DFT results

With PBE+D3(BJ), we obtain for Cd substituting for Al in AlN (F-43m) (1 in 27) a net spin magnetisation per cell of 1 Bohr magnetons and a max. atomic spin moment ms of 0.125 Bohr magnetons.